[HSE06] lithium rhodium fluoride LiRhF6 [R-3, No. 148], (01-12)-oriented surface, F-terminated, with 2 F beneath, from the bulk band edges: valence band maximum below the vacuum level = 10.21 eV
[DD-RSH-CAM] columbite titanium dioxide, sulfur at the oxygen position (remark: further charges may be stable): (+4/0) charge transition level above the VBM = 2.99 eV, (+4/0) charge transition level below the CBM = 1.89 eV
[r²SCAN] magnesium rhodium phosphide Mg4Rh7P6 [Im-3m, No. 229], (110)-oriented surface, terminated by 2 Rh, with 2 P beneath: work function = 4.57 eV
[r²SCAN] Zn0.875Mg0.125Al2O4 [Fd-3m], random alloy: mixing energy = -0.4 meV per atom, regular-solution interaction parameter = -0.023 eV per shared site, density ρ = 4.49 g cm⁻³, excess volume over the linear Vegard interpolation between end members = 0.0 %
[r²SCAN] indium ruthenium oxide InRu2O6 [P-3m1, No. 164], (0001)-oriented surface, In-terminated, with 3 O beneath: work function = 5.60 eV
[r²SCAN] c-silicon, neutral single vacancy, Si-rich: E_f = 4.09 eV [expt.: Si (Fd-3m): vacancy formation energy = 3.6 eV (EPR)]
[r2SCAN+rVV10 with HSE06 band edges] Cd3SeS2 [Fdd2], S vacancy, site 8a at 0 0 0.13, in the growth that favours it most (remark: further charges may be stable): E_f(q = +2, EF = E_VBM) = -0.67 eV, E_f(q = +1, EF = E_VBM) = 0.86 eV, E_f(q = 0, EF = E_VBM) = 1.29 eV
[r2SCAN+rVV10 with HSE06 band edges] AlSb [F-43m], Be on Al's site: acceptor ionization energy (0/−1) = 0.06 eV, (0/−1) charge transition level below the CBM = 1.71 eV
[r²SCAN] lithium ytterbium antimonide LiYbSb [Pnma, No. 62], dilute solid solution of tantalum (remark: it replaces Yb; with a chemical potential of -1.77 eV for the replaced atom): solution enthalpy referenced to the pure solute element = 2.47 eV
[r2SCAN+rVV10] orthorhombic germanium selenide(001) slab, Ge-terminated, with Se beneath: calculated Eg,surf = 1.03 eV
[r²SCAN] barium manganese iridium oxide Ba3Mn2IrO9 [R-3m, No. 166], (10-11)-oriented surface, terminated by half a plane of BaO, with Ba beneath, from the bulk band edges: EA = 3.04 eV
[HSE06] KLi2(OH)3(10-1) slab [P21/m, No. 11], H-terminated, with KH beneath, from the bulk band edges: EA = -1.20 eV
[r²SCAN] DyIr2B2 [Fddd], (111) surface, ending in Dy over B: γ_surf = 1.69 J m⁻²
[r2SCAN+rVV10] silver mercury aluminum telluride AgHg2AlTe4 [I-42m, No. 121], (110)-oriented surface, terminated by half a plane of Hg, with Te beneath, from the bulk band edges: valence band maximum below the vacuum level = 5.25 eV
[r2SCAN with HSE06 band edges] bismuth magnesium oxide Bi2MgO4 [C2/m, No. 12], vacant bismuth site: acceptor ionization energy (0/−1) = 0.93 eV, (0/−1) charge transition level below the CBM = 2.30 eV, (−1/−2) charge transition level above the VBM = 1.08 eV, (−1/−2) charge transition level below the CBM = 2.15 eV, (−2/−3) charge transition level above the VBM = 1.21 eV, (−2/−3) charge transition level below the CBM = 2.02 eV
[r2SCAN+rVV10 with HSE06 band edges] magnesium cadmium selenide MgCdSe2 [P3m1, No. 156], fluorine at the selenium position, growth environment in which the defect forms most readily, lattice site 1b (1/3, 2/3, 0.11) (remark: further charges may be stable): defect formation energy at mid-gap = 1.44 eV